Calculated properties

compound; system; method; remark; solute binding energy at the most stable site relative to a substitutional site in bulk Cu, negative if bound [eV]
S at the Σ13 (510)[001] symmetric tilt grain boundary in fcc Cu; one solute atom per 0.98 nm²; r²SCAN; this method missed its lab check; -1.09